crystal & symmetry & case & functional & remark & total spin moment per cell [Bohr magnetons] & maximum site-projected spin moment [Bohr magnetons] \\
\hline
trigonal HfSSe & P3m1 & substitutional Ta on the Hf site, 1 in 9 & DFT-PBE & doubtful & 0.478 & 0.225 \\
Na2SeO3 & P321 & neutral Se vacancy, 36-atom cell & WC & - & 2 & 0.566 \\
tetragonal ordered Hf$_{0.5}$Zr$_{0.5}$O$_2$ & P-4m2 & substitutional Bi on the Zr site, 1 in 4 & rev-vdW-DF2 & - & 1 & 0.145 \\
hexagonal Mg$_2$ZnO$_3$ & P-6m2 & substitutional Cu on the Mg site (site 3 of 3), 1 in 16 & DFT-PBEsol & - & 1.001 & 0.598 \\